Calculated properties

chalcopyrite CuGaTe2 by r2SCAN meta-GGA → shear modulus 28 GPa, modulus of elasticity 72 GPa; vs measured: Young's modulus = 60.4 GPa (chalcopyrite, ultrasound)
Zn18NiW17N36 (P3m1, No. 156) by r2SCAN meta-GGA → largest site-resolved magnetic moment 1.10 μ_B, saturation magnetic polarisation Js 0.00 T